Simulation summary

1. single Au adatom on hydroxylated monoclinic HfO2(-111), with 2.3 terminal OH and 2.3 bridging OH per nm², unreacted with the surface: rev-vdW-DF2 (remark: the same calculation in r2SCAN+rVV10 missed its lab check) energy gain on adsorption of an isolated atom, E(slab) + E(free atom) − E(adatom/slab) 0.98 eV
2. a single In adatom on Ir(111), unreacted with the surface: r2SCAN+rVV10 (remark: this method missed its lab check) energy gain on adsorption of an isolated atom, E(slab) + E(free atom) − E(adatom/slab) 3.67 eV
3. single Zn adatom on α-cristobalite SiO2(101) with 4.9 single silanols per nm², unreacted with the surface: HSE06+D3(BJ)//r2SCAN+rVV10 (remark: the same calculation in r2SCAN+rVV10 missed its lab check) energy gain on adsorption of an isolated atom, E(slab) + E(free atom) − E(adatom/slab) 0.28 eV